Computed values

VPtSe₂Te₂ [Pm] by PBE+D3(BJ) -> maximum local spin moment 1.185 μ_B
ScAsSe2Te2 [P-6m2] by PBE+D3(BJ) -> lattice parameter along the a axis 3.769 Å, cell parameter along the c axis 12.12 Å, theoretical density 5.934 g/cc, mean NN distance 2.787 Å
Pt4SSeTe6 [Pm] by r2SCAN+rVV10 (remark: doubtful: it includes the strain energy of another functional's geometry) -> formation energy -0.3 eV atom⁻¹
CdSnPbBr₆ (cadmium tin lead bromide) [P312], external pressure of 8 GPa by PBEsol -> mean atomic volume 27 Å^3/atom